r²SCAN run on GdCr4Al8 in I4/mmm finished: 3p-projected electron count per Al site in the occupied bands = 2.2, centroid of the occupied Al 3p PDOS (E_F = 0) = -3.63 eV
r²SCAN run on Sr2AgIn4Al3 in P-4m2 finished: 3p-projected electron count per Al site in the occupied bands = 2.4, centroid of the occupied Al 3p PDOS (E_F = 0) = -2.92 eV
r²SCAN run on CaScSe2 in P4/nmm finished: 3d-projected electron count per Sc site in the occupied bands = 1.9, centroid of the occupied Sc 3d PDOS (E_F = 0) = -2.99 eV, 4p-projected electron count per Se site in the occupied bands = 5.1, centroid of the occupied Se 4p PDOS (E_F = 0) = -4.64 eV
r²SCAN run on ScZr3Sn2 in P-4m2 finished: 3d-projected electron count per Sc site in the occupied bands = 1.9, centroid of the occupied Sc 3d PDOS (E_F = 0) = -1.41 eV, 4d-projected electron count per Zr site in the occupied bands = 3.1, centroid of the occupied Zr 4d PDOS (E_F = 0) = -1.55 eV, 5s-projected electron count per Sn site in the occupied bands = 1.3, centroid of the occupied Sn 5s PDOS (E_F = 0) = -7.84 eV
r²SCAN run on CsRbSbF5 in Cmcm finished: 5p-projected electron count per Cs site in the occupied bands = 5.9, occupied Cs 5p band centre relative to the VBM = -6.43 eV, 4p-projected electron count per Rb site in the occupied bands = 6.0, occupied Rb 4p band centre relative to the VBM = -8.67 eV, 5s-projected electron count per Sb site in the occupied bands = 1.5, occupied Sb 5s band centre relative to the VBM = -5.20 eV
r²SCAN run on Hf4CuInC2 in P-6m2 finished: 5d-projected electron count per Hf site in the occupied bands = 2.9, centroid of the occupied Hf 5d PDOS (E_F = 0) = -2.83 eV, 3d-projected electron count per Cu site in the occupied bands = 9.6, centroid of the occupied Cu 3d PDOS (E_F = 0) = -3.35 eV, 5s-projected electron count per In site in the occupied bands = 1.1, centroid of the occupied In 5s PDOS (E_F = 0) = -5.50 eV
r²SCAN run on La2Ga3Ge4 in Cmce finished: 4p-projected electron count per Ga site in the occupied bands = 1.8, centroid of the occupied Ga 4p PDOS (E_F = 0) = -4.42 eV, 4s-projected electron count per Ge site in the occupied bands = 1.4, centroid of the occupied Ge 4s PDOS (E_F = 0) = -8.32 eV, 4p-projected electron count per Ge site in the occupied bands = 2.7, centroid of the occupied Ge 4p PDOS (E_F = 0) = -2.95 eV
r²SCAN run on Sc2IrGa3 in P63/mmc finished: 3d-projected electron count per Sc site in the occupied bands = 1.8, centroid of the occupied Sc 3d PDOS (E_F = 0) = -2.06 eV, 5d-projected electron count per Ir site in the occupied bands = 8.0, centroid of the occupied Ir 5d PDOS (E_F = 0) = -3.20 eV, 4s-projected electron count per Ga site in the occupied bands = 1.0, centroid of the occupied Ga 4s PDOS (E_F = 0) = -7.37 eV
r²SCAN run on CsZn4Sb3O12 in R3 finished: 5p-projected electron count per Sb site in the occupied bands = 1.1, occupied Sb 5p band centre relative to the VBM = -4.60 eV, 2p-projected electron count per O site in the occupied bands = 5.2, occupied O 2p band centre relative to the VBM = -2.44 eV
r2SCAN+rVV10 run on CuSO3 in C2/m finished: 3d-projected electron count per Cu site in the occupied bands = 9.3, occupied Cu 3d band centre relative to the VBM = -2.43 eV, 3p-projected electron count per S site in the occupied bands = 2.1, occupied S 3p band centre relative to the VBM = -5.81 eV, 2p-projected electron count per O site in the occupied bands = 4.9, occupied O 2p band centre relative to the VBM = -4.46 eV
r2SCAN+U run on PbUF6 in Fm-3m finished: 5f-projected electron count per U site in the occupied bands = 2.7, occupied U 5f band centre relative to the VBM = -1.21 eV, 2p-projected electron count per F site in the occupied bands = 5.5, occupied F 2p band centre relative to the VBM = -4.91 eV
r²SCAN run on La2MgPd4Sn3 in P-4m2 finished: 5s-projected electron count per Sn site in the occupied bands = 1.4, centroid of the occupied Sn 5s PDOS (E_F = 0) = -7.70 eV, 5p-projected electron count per Sn site in the occupied bands = 2.9, centroid of the occupied Sn 5p PDOS (E_F = 0) = -2.66 eV
r2SCAN+rVV10 run on Sr3Al2Sb4 in C2/m finished: 3p-projected electron count per Al site in the occupied bands = 1.9, 5s-projected electron count per Sb site in the occupied bands = 1.6, centroid of the occupied Sb 5s PDOS (E_F = 0) = -9.20 eV, 5p-projected electron count per Sb site in the occupied bands = 4.3, centroid of the occupied Sb 5p PDOS (E_F = 0) = -2.32 eV
r2SCAN+U+rVV10 run on KNiCoCl6 in P312 finished: 3p-projected electron count per Cl site in the occupied bands = 5.5, occupied Cl 3p band centre relative to the VBM = -1.96 eV
r²SCAN run on Nb5Ga2Sn in Fmmm finished: 5s-projected electron count per Sn site in the occupied bands = 1.2, centroid of the occupied Sn 5s PDOS (E_F = 0) = -8.35 eV, 5p-projected electron count per Sn site in the occupied bands = 2.8, centroid of the occupied Sn 5p PDOS (E_F = 0) = -3.24 eV
r2SCAN+rVV10 run on Ba2GaBi3 in Pmm2 finished: 5p-projected electron count per Ba site in the occupied bands = 6.0, centroid of the occupied Ba 5p PDOS (E_F = 0) = -14.16 eV, 4s-projected electron count per Ga site in the occupied bands = 1.5, centroid of the occupied Ga 4s PDOS (E_F = 0) = -5.71 eV, 4p-projected electron count per Ga site in the occupied bands = 2.3, 6s-projected electron count per Bi site in the occupied bands = 1.8
r2SCAN+rVV10 run on C2H3N3OS in P-1 finished: 2p-projected electron count per C site in the occupied bands = 2.0, occupied C 2p band centre relative to the VBM = -6.67 eV, 1s-projected electron count per H site in the occupied bands = 0.5, occupied H 1s band centre relative to the VBM = -8.69 eV, 2p-projected electron count per O site in the occupied bands = 4.7, occupied O 2p band centre relative to the VBM = -4.18 eV
r²SCAN run on Hf2In3 in P4/m finished: 5d-projected electron count per Hf site in the occupied bands = 3.2, centroid of the occupied Hf 5d PDOS (E_F = 0) = -1.89 eV, 5s-projected electron count per In site in the occupied bands = 1.0, centroid of the occupied In 5s PDOS (E_F = 0) = -6.16 eV, 5p-projected electron count per In site in the occupied bands = 2.2, centroid of the occupied In 5p PDOS (E_F = 0) = -3.42 eV
r²SCAN run on Ba6Lu2Mo3O18 in R-3m finished: 4d-projected electron count per Mo site in the occupied bands = 3.4, occupied Mo 4d band centre relative to the VBM = -4.20 eV, 2p-projected electron count per O site in the occupied bands = 5.0, occupied O 2p band centre relative to the VBM = -2.12 eV
r²SCAN run on PdAuGa2 in P21/m finished: 4p-projected electron count per Ga site in the occupied bands = 2.1, centroid of the occupied Ga 4p PDOS (E_F = 0) = -4.29 eV
r²SCAN run on Li4PbSnO6 in C2 finished: 6s-projected electron count per Pb site in the occupied bands = 0.9, occupied Pb 6s band centre relative to the VBM = -6.67 eV, 6p-projected electron count per Pb site in the occupied bands = 0.9, occupied Pb 6p band centre relative to the VBM = -3.09 eV, 5s-projected electron count per Sn site in the occupied bands = 0.7, occupied Sn 5s band centre relative to the VBM = -5.52 eV
r²SCAN run on Y3Co4Ga4 in I-43m finished: 4d-projected electron count per Y site in the occupied bands = 2.1, centroid of the occupied Y 4d PDOS (E_F = 0) = -2.31 eV, 3d-projected electron count per Co site in the occupied bands = 7.9, centroid of the occupied Co 3d PDOS (E_F = 0) = -1.93 eV, 4s-projected electron count per Ga site in the occupied bands = 1.2, centroid of the occupied Ga 4s PDOS (E_F = 0) = -6.74 eV
r²SCAN run on Y2MgCBi in P4/mmm finished: 4d-projected electron count per Y site in the occupied bands = 2.1, 2p-projected electron count per C site in the occupied bands = 3.7, centroid of the occupied C 2p PDOS (E_F = 0) = -2.81 eV, 6s-projected electron count per Bi site in the occupied bands = 1.6, centroid of the occupied Bi 6s PDOS (E_F = 0) = -11.93 eV, 6p-projected electron count per Bi site in the occupied bands = 3.9
r2SCAN+rVV10 run on Tl2Ag2ThTe4 in C2/m finished: 6s-projected electron count per Tl site in the occupied bands = 1.9, occupied Tl 6s band centre relative to the VBM = -4.95 eV, 6p-projected electron count per Tl site in the occupied bands = 1.1, 4d-projected electron count per Ag site in the occupied bands = 9.9, occupied Ag 4d band centre relative to the VBM = -4.12 eV, 6d-projected electron count per Th site in the occupied bands = 2.5
r²SCAN run on NbFeNiRh in Pmmm finished: 4d-projected electron count per Nb site in the occupied bands = 4.3, centroid of the occupied Nb 4d PDOS (E_F = 0) = -3.36 eV, 3d-projected electron count per Fe site in the occupied bands = 6.7, centroid of the occupied Fe 3d PDOS (E_F = 0) = -2.83 eV, 3d-projected electron count per Ni site in the occupied bands = 8.8, centroid of the occupied Ni 3d PDOS (E_F = 0) = -2.28 eV
r²SCAN run on Sc5MgCu4 in P4/mmm finished: 3d-projected electron count per Sc site in the occupied bands = 2.0, centroid of the occupied Sc 3d PDOS (E_F = 0) = -1.74 eV, 3d-projected electron count per Cu site in the occupied bands = 9.7, centroid of the occupied Cu 3d PDOS (E_F = 0) = -3.39 eV
r²SCAN run on ZnGaAl5 in P4/mmm finished: 3p-projected electron count per Al site in the occupied bands = 2.1, centroid of the occupied Al 3p PDOS (E_F = 0) = -4.21 eV
r²SCAN run on Pd2InTe in P21/c finished: 4d-projected electron count per Pd site in the occupied bands = 9.3, centroid of the occupied Pd 4d PDOS (E_F = 0) = -3.10 eV, 5s-projected electron count per In site in the occupied bands = 1.2, centroid of the occupied In 5s PDOS (E_F = 0) = -5.70 eV, 5p-projected electron count per In site in the occupied bands = 1.8, centroid of the occupied In 5p PDOS (E_F = 0) = -3.30 eV
r²SCAN run on Cu2MnGe in P4/mmm finished: 3d-projected electron count per Cu site in the occupied bands = 9.7, centroid of the occupied Cu 3d PDOS (E_F = 0) = -3.39 eV, 3d-projected electron count per Mn site in the occupied bands = 5.7, centroid of the occupied Mn 3d PDOS (E_F = 0) = -3.02 eV, 4s-projected electron count per Ge site in the occupied bands = 1.6, centroid of the occupied Ge 4s PDOS (E_F = 0) = -9.21 eV
r2SCAN+U run on Cs3MnO3 in P-1 finished: 5p-projected electron count per Cs site in the occupied bands = 5.9, occupied Cs 5p band centre relative to the VBM = -8.85 eV, 3d-projected electron count per Mn site in the occupied bands = 5.0, occupied Mn 3d band centre relative to the VBM = -3.08 eV, 2p-projected electron count per O site in the occupied bands = 5.2, occupied O 2p band centre relative to the VBM = -2.10 eV
r²SCAN run on Sr6HoSc(BO3)6 in R-3 finished: 5d-projected electron count per Ho site in the occupied bands = 1.2, occupied Ho 5d band centre relative to the VBM = -3.11 eV, 3d-projected electron count per Sc site in the occupied bands = 1.2, occupied Sc 3d band centre relative to the VBM = -3.24 eV, 2p-projected electron count per B site in the occupied bands = 1.0, occupied B 2p band centre relative to the VBM = -4.04 eV
r²SCAN run on LaIrIn2 in Cmcm finished: 5s-projected electron count per In site in the occupied bands = 1.1, centroid of the occupied In 5s PDOS (E_F = 0) = -6.14 eV, 5p-projected electron count per In site in the occupied bands = 2.0, centroid of the occupied In 5p PDOS (E_F = 0) = -3.02 eV